Calculated properties

| formula | space group | system | functional | remark | result |
|---|---|---|---|---|---|
| bixbyite In2O3 | - | substitutional Re on the In site, at the In site with 6 O neighbors (average distance 2.19 Å), spin moment 1 μB in the +3 charge state and 2 μB in the +2 charge state | DD-r2SCAN | the host also self-traps holes; such values missed their lab check | vertical emission energy if radiative (hole capture at charge +2) 0.83 eV; vertical photoionization energy (hole release from charge +3) 2.96 eV |
| anatase TiO2 | - | Ti vacancy defect, overall spin moment 2 μB when the defect charge is 0, 1 μB when it is -1, metastable arrangement when it is -1 | DFT (r2SCAN) | one charge is never the lowest (negative U); the host also self-traps holes; such energies were too low in their lab check | vertical emission energy if radiative (hole capture at charge -1) 0.17 eV |
| diamond cubic Si | - | substitutional Zn complexed with the Co interstitial, total spin moment of 0 μB in the +1 charge state and 1 μB in the 0 charge state | HISS | may be a broken-symmetry spin state; the spin is unsure; such values missed their lab check | vertical emission energy if radiative (electron capture at charge +1) 1.08 eV; vertical photoionization energy (electron release from charge 0) 1.37 eV; vertical emission energy if radiative (hole capture at charge 0) 0.05 eV; vertical photoionization energy (hole release from charge +1) 0.35 eV |
| ordered Hf0.5Zr0.5O2 | Pc | substitutional Ga on the Hf site complexed with an O vacancy defect, at an O site coordinated by 2 Hf and 1 Zr (mean distance 2.11 Å), magnetic moment 0 μB in charge state +1 and 1 μB in charge state 0, metastable configuration in charge state +1 | DD-r2SCAN | one charge is never the lowest (negative U); such values missed their lab check | vertical emission energy if radiative (electron capture at charge +1) 0.66 eV; vertical photoionization energy (electron release from charge 0) 3.39 eV |